crystal; symmetry; system; observed; theory; remark; result
Si2GeC; P-4m2; -; -; OFR2; doubtful: the cell and its end members may not have kept one structure; mixing energy relative to SiC and SiGe in the F-43m structure 409.4 meV atom⁻¹
HfMoTi2S8; P3m1; -; -; r²SCAN+rVV10; -; density of states within about 0.4 eV of the Fermi energy 0.265 states/eV per atom
CdHg2ZnS4; Cm; -1.5% uniaxial strain along [100], other dimensions held; -; HSE; -; "mean nearest-neighbor separation 2.440 Å; shortest bond length from Cd to its first coordination sphere 2.511 Å; longest Cd bond length in the first coordination shell 2.528 Å"
KNaAl2Si2; P4mm; -; -; LAK; -; calculated bandgap energy 0.00 eV
IrCu7; P4/mmm; -; -; PET-OMAD-S (machine-learned potential); -; bulk modulus B0 171 GPa
LuRu; Pm-3m; -; -; GGA-PBEsol; -; bulk modulus B0 141 GPa
zinc-blende CdS; F-43m; under biaxial strain of +1% in the (111) plane; unstrained CdS (sphalerite, F-43m): band gap 2.42 eV (298 K); HSE; -; calculated bandgap energy 1.98 eV
In2GaAsSb2; Imm2; -; -; r²SCAN; without LO-TO splitting; maximum zone-center phonon frequency (no LO-TO splitting) 223 1/cm